Calculated properties

We ran DFT-PBEsol on α-Sn (Fd-3m) and found that its lattice constant a is 6.541 Å, its density is 5.636 g/cm³, its mean distance to the nearest neighbour is 2.832 Å, its shortest distance from Sn to its first shell of neighbours is 2.832 Å and its longest distance from Sn to its first shell of neighbours is 2.832 Å. As measured, it has a = 6.489 Å (α, diamond, below 13 C) and a density of 5.75 g/cm³ (grey, diamond, 298 K).